Computed values

- Mg5Cd (C2/m), (010) surface, 4.8 Å film: PET-OMAD-S (machine-learned potential) surface energy σ 0.78 J/m²
- Co3Fe(111) (Pm-3m), 4.0 Å film: EAM (force field) surface energy σ 1.82 J/m²
- Hf3ZrCN(010) (Amm2), 11.3 Å film: DFT (PBEsol) surface energy σ 2.30 J/m²
- CdHgTe2 (Pmc21), (110) surface, 11.9 Å film: DFT (PBEsol) surface energy σ 0.18 J/m²
- HfNiSi2 (Pmn21), (100) surface, 7.7 Å film: DFT (PBEsol) surface energy σ 1.60 J/m²
- ordered Hf0.5Zr0.5N(010) (C2/m), 6.4 Å film: SevenNet-l3i5 (machine-learned potential) surface energy σ 1.95 J/m²
- Au2CuSn3 (P-3m1), (10-10) surface, 11.1 Å film: vdW-DF-cx (remark: doubtful: it includes the strain energy of another functional's geometry) surface energy σ 1.06 J/m²
- pseudobrookite magnesium dititanate(001), 10.0 Å film: SevenNet-0 (machine-learned potential) surface energy σ 1.02 J/m²
- Na3In2CoO6(010) (C2/m), 14.1 Å film: r2SCAN meta-GGA surface energy σ 1.51 J/m²
- Ba2PdO3(100) (Immm), 3.9 Å film: DFT (PBE) surface energy σ 0.56 J/m²
- Na6ZnSn2(010) (C2/m), 10.9 Å film: DFT (PBEsol) surface energy σ 0.40 J/m²
- Pb2P2S7 (C2), (001) surface, 14.6 Å film: DFT (PBEsol) surface energy σ 0.14 J/m²
- Th2S3-type titanium(III) oxide(100), 3.9 Å film: DFT (PBEsol) surface energy σ 1.23 J/m²
- B1 zirconium nitride(110), 11.4 Å film: WC (remark: doubtful: it includes the strain energy of another functional's geometry) surface energy σ 2.85 J/m²
- beta-GaAlO3(100) (C2/m), 5.9 Å film: vdW-DF (remark: doubtful: it includes the strain energy of another functional's geometry) surface energy σ 0.81 J/m²
- Ga3PBi2(100) (Imm2), 6.4 Å film: DFT-LDA (remark: doubtful: it includes the strain energy of another functional's geometry) surface energy σ 0.59 J/m²
- NaCrSe2(11-20) (R-3m), 5.6 Å film: SevenNet-0 (machine-learned potential) surface energy σ 0.56 J/m²
- orthorhombic platinum silicide(010) (Pnma), 3.6 Å film: PW91 (remark: doubtful: it includes the strain energy of another functional's geometry) surface energy σ 1.09 J/m²
- Ni2GeSi (P21/m), (001) surface, 11.3 Å film: DFT (PBEsol) surface energy σ 1.65 J/m²
- w-boron nitride(11-20), 8.9 Å film: DFT (PBEsol) surface energy σ 2.57 J/m²
- Mg3ZnCd2Te6(010) (Cm), 20.4 Å film: DFT (PBEsol) surface energy σ 0.33 J/m²
- beta-tin Si (I41/amd), (001) surface, 12.4 Å film: r2SCAN meta-GGA (remark: doubtful: it includes the strain energy of another functional's geometry) surface energy σ 0.92 J/m² [observed: Si (Fd-3m): surface energy 1.24 J/m² (single crystal, solid-vapour)]
- L10 NiPd(110), 7.7 Å film: PET-OMat-S (machine-learned potential) surface energy σ 1.77 J/m²
- Ir3Rh(010) (C2/m), 8.1 Å film: DFT-LDA (remark: doubtful: it includes the strain energy of another functional's geometry) surface energy σ 3.86 J/m²
- tin dioxide(0001) (P3_121), 8.3 Å film: DFT (PBE) surface energy σ 0.57 J/m²
- tungsten mononitride(10-10) (P6_3/mmc), 7.3 Å film: PET-OMat-S (machine-learned potential) surface energy σ 2.05 J/m²
- YScInN3(110) (I4mm), 9.4 Å film: DFT-LDA (remark: doubtful: it includes the strain energy of another functional's geometry) surface energy σ 1.16 J/m²
- marcasite-type nickel diantimonide(010), 15.9 Å film: SevenNet-l3i5 (machine-learned potential) surface energy σ 0.63 J/m²
- orthorhombic palladium monosilicide(100), 11.1 Å film: DFT-LDA surface energy σ 2.06 J/m²
- Rb4PtPdC4(11-20) (P-3m1), 8.0 Å film: MACE-MPA-0 (machine-learned potential) surface energy σ 0.37 J/m²
- hcp technetium(10-10), 11.8 Å film: MACE-MPA-0 (machine-learned potential) surface energy σ 2.69 J/m²
- ordered Mg0.5Zn0.5Se(11-20) (R3m), 8.3 Å film: DFT (PBE) surface energy σ 0.36 J/m²